Formula, System, Functional, Remark, Result
elementary step Rh(acac)3* → Rh(CH3C(O)CHC(CH2)O)(acac)2* + H* on Rh(111) with 15.9 Zn nm⁻² preadsorbed, "1.57 nm² cell, acac: acetylacetonate", optB88-vdW//rev-vdW-DF2, the same calculation in rev-vdW-DF2 missed its lab check on clean surfaces' barriers, "barrier height from the adsorbed reactant to the transition state 1.74 eV; Ea,app (from the gas-phase reactant) 1.02 eV"
the reaction MoH2(EtCp)2* → MoH(EtCp)2* + H* on Mo(110) precovered with 9.1 O per nm², 1.75 nm² cell, rev-vdW-DF2, "this method missed its lab check on clean surfaces' barriers; an adsorbate's ring lies on the surface, and has nearly left its metal", barrier height from the adsorbed reactant to the transition state 0.25 eV